DFT results

PBE gives the (001) surface of orthorhombic TiNiSi (space group Pnma) (7.0 Å film) a surface energy σ of 2.57 J/m2.
WC predicts that the (11-20) surface of NaBiS2 (space group R-3m) (8.0 Å film) (remark: doubtful: it includes the strain energy of another functional's geometry) has a surface energy σ of 0.44 J/m2.
PET-MAD-S 1.6+D3(BJ) (machine-learned potential) gives the (001) surface of KO4Cl (space group Pnma) (3.6 Å film) a surface energy σ of 0.24 J/m2.
r²SCAN predicts that the (11$\bar{2}$0) ordered CdS$_{0.6}$Se$_{0.2}$Te$_{0.2}$ surface (space group R3m) (6.4 Å slab) has a surface energy σ of 0.38 J/m2.
PBE gives the (001) MnP-type iridium monosilicide surface (space group Pnma) (12.6 Å slab) a surface energy σ of 2.16 J/m2.
PET-OMAD-S (machine-learned potential) gives the (010) alpha-zirconium monosilicide surface (7.5 Å slab) a surface energy σ of 1.98 J/m2.
PBE gives the (10$\bar{1}$0) wurtzite zinc(II) oxide surface (space group P6$_3$mc) (14.2 Å slab) a surface energy σ of 0.85 J/m2.
PBEsol predicts that the (0001) hexagonal close-packed ruthenium metal surface (17.2 Å slab) has a surface energy σ of 3.05 J/m2.
PBEsol+D3(BJ) predicts that the (100) AgAuTe surface (space group Cmcm) (4.4 Å slab) (remark: doubtful: it includes the strain energy of another functional's geometry) has a surface energy σ of 0.83 J/m2.
PBE predicts that the (11$\bar{2}$0) w-indium(III) nitride surface (5.3 Å slab) (remark: doubtful: it includes the strain energy of another functional's geometry) has a surface energy σ of 1.33 J/m2.
RPBE gives the (001) B20 ruthenium monosilicide surface (9.4 Å slab) (remark: doubtful: it includes the strain energy of another functional's geometry) a surface energy σ of 1.89 J/m2.
r²SCAN predicts that the (010) W$_5$Mo surface (space group Cmmm) (4.5 Å slab) has a surface energy σ of 3.28 J/m2.